compound; space group; system; method; remark; result
rhombohedral ordered ScTe0.5Se0.5; No. 166; (10-10) facet, 11.4 Å thick; HISS; -; DOS near EF (about ±0.2 eV) 0.500 states/eV per atom
tetragonal Ta2VMo3; No. 123; -; HISS+SOC; -; DOS near EF (about ±0.2 eV) 0.586 states/eV per atom
tetragonal Fe5Co4; No. 139; (110) facet, 17.8 Å thick; r2SCAN; -; "DOS near EF (about ±0.2 eV) 0.515 states/eV per atom; spin polarisation in the vicinity of the Fermi level -49.81 %; largest atomic spin magnetic moment 3.075 Bohr magnetons"
trigonal PtAg2; No. 164; (10-11) facet, 6.9 Å thick; HSE06; -; DOS near EF (about ±0.2 eV) 0.328 states/eV per atom
Sc2PtPdGa4; Amm2; (010) surface, 6.3 Å film; HSE06; -; DOS near EF (about ±0.2 eV) 0.525 states/eV per atom
monoclinic SnTe5; No. 10; (100) facet, 21.9 Å thick; r2SCAN; -; DOS near EF (about ±0.2 eV) 0.603 states/eV per atom
Fe7GaAl4; P-3m1; (10-10) surface, 7.0 Å film; PBEsol; doubtful: the cells may differ in a second way, such as a distortion that only some of them made, so their differences needn't come from the stated change; "DOS near EF (about ±0.2 eV) 0.798 states/eV per atom; spin polarisation in the vicinity of the Fermi level -41.66 %; largest atomic spin magnetic moment 2.525 Bohr magnetons"
trigonal Ni2AuSn2; No. 156; (11-20) facet, 4.3 Å thick; r2SCAN+rVV10; -; DOS near EF (about ±0.2 eV) 0.699 states/eV per atom
LaY2RhPd2Sn3; Amm2; (010) surface, 12.9 Å film; AM05; -; DOS near EF (about ±0.2 eV) 0.526 states/eV per atom
Sc3AsTe; P21/m; (010) surface, 5.9 Å film; PBEsol; -; DOS near EF (about ±0.2 eV) 1.136 states/eV per atom
MnSeF; P3m1; sheet, 1 layer; HSE06; -; "DOS near EF (about ±0.2 eV) 0.231 states/eV per atom; spin polarisation in the vicinity of the Fermi level 99.65 %; largest atomic spin magnetic moment 4.178 Bohr magnetons"
orthorhombic MnNiGe; -; (010) facet, 3.6 Å thick; HSE06; -; "DOS near EF (about ±0.2 eV) 0.346 states/eV per atom; spin polarisation in the vicinity of the Fermi level -8.05 %; largest atomic spin magnetic moment 4.254 Bohr magnetons"
Pd3Se2; R32; -; optB88-vdW; -; DOS near EF (about ±0.2 eV) 0.358 states/eV per atom
orthorhombic LaO3; No. 63; (100) facet, 10.1 Å thick; r2SCAN; -; DOS near EF (about ±0.2 eV) 0.184 states/eV per atom
orthorhombic CaNiAl; No. 57; (010) facet, 11.2 Å thick; vdW-DF2; -; DOS near EF (about ±0.2 eV) 0.579 states/eV per atom
monoclinic Tb2Mo3Si4; No. 14; (010) facet, 6.8 Å thick; PBEsol; -; "DOS near EF (about ±0.2 eV) 2.182 states/eV per atom; spin polarisation in the vicinity of the Fermi level -68.33 %; largest atomic spin magnetic moment 6.004 Bohr magnetons"
Ti2Ag3; P4/nmm; (110) surface, 9.4 Å film; r2SCAN; -; "DOS near EF (about ±0.2 eV) 0.645 states/eV per atom; spin polarisation in the vicinity of the Fermi level 8.16 %; largest atomic spin magnetic moment 1.346 Bohr magnetons"
tetragonal CsRu2As2; No. 139; (101) facet, 15.5 Å thick; HSE06; -; DOS near EF (about ±0.2 eV) 0.425 states/eV per atom
tetragonal CoB (cobalt monoboride); No. 141; (110) facet, 5.2 Å thick; SOGGA; -; DOS near EF (about ±0.2 eV) 0.701 states/eV per atom
hexagonal Ca3Sn; No. 194; (0001) facet, 8.3 Å thick; PBEsol; -; DOS near EF (about ±0.2 eV) 0.561 states/eV per atom
orthorhombic Ta2Pd; No. 69; (010) facet, 12.8 Å thick; HSE06; -; DOS near EF (about ±0.2 eV) 0.680 states/eV per atom
tetragonal ZrTiPd; No. 123; (110) facet, 9.0 Å thick; r2SCAN; -; DOS near EF (about ±0.2 eV) 1.070 states/eV per atom
AuIn8Bi2; -; film, in (100) orientation,, film thickness ~8 Å, plane indexed on the ordered lattice; PBEsol; doubtful; DOS near EF (about ±0.2 eV) 0.613 states/eV per atom
Zr3Ta2C5; -; film, in (100) orientation,, ~14 Å slab cut parallel to the {211} planes of the cubic parent structure; r2SCAN; -; DOS near EF (about ±0.2 eV) 0.383 states/eV per atom
K2NiF4-type potassium tetrafluorocobaltate(II); -; -; PBEsol; -; "DOS near EF (about ±0.2 eV) 0.693 states/eV per atom; spin polarisation in the vicinity of the Fermi level -99.96 %; largest atomic spin magnetic moment 2.615 Bohr magnetons"
monoclinic Zr2IrZn; No. 11; (010) facet, 6.5 Å thick; optB88-vdW; -; DOS near EF (about ±0.2 eV) 0.788 states/eV per atom
Zr6PdSe2; -; film, in (10-10) orientation,, approximately 13 Å thick, indexed in the ordered unit cell, with Hf on the outermost Zr sites; MS-B86bl; -; DOS near EF (about ±0.2 eV) 0.870 states/eV per atom
tetragonal Ti2MoAl; No. 123; (110) facet, 6.8 Å thick; r2SCAN+SOC; -; DOS near EF (about ±0.2 eV) 1.006 states/eV per atom
Zr2NiP2; P63/mmc; (11-20) surface, 3.7 Å film; PBEsol; -; DOS near EF (about ±0.2 eV) 0.848 states/eV per atom
orthorhombic V11Fe; No. 71; (001) facet, 12.4 Å thick; r2SCAN; -; DOS near EF (about ±0.2 eV) 1.285 states/eV per atom
tetragonal Nb2CrRu; No. 123; (110) facet, 8.7 Å thick; LDA (VWN); -; DOS near EF (about ±0.2 eV) 1.192 states/eV per atom
hexagonal BaPtZn; No. 187; (11-20) facet, 4.4 Å thick; HISS; doubtful; DOS near EF (about ±0.2 eV) 0.339 states/eV per atom